First-principles data

W2Mo2NbCrC6 (space group Cm), biaxially strained by -3.6% in the (001) plane, cell otherwise fixed
functional: DFT (r2SCAN)
density of states within about 0.4 eV of the Fermi level: 0.303 states/eV per atom
mean in-plane stress, positive in tension: -38.28 GPa

HfNbO4 (space group C2/m), using the HfVO4 cell parameters
functional: DFT-PBEsol
remark: doubtful: a missing or small moment may come from starting with too little spin, or none
calculated band gap: 0.00 eV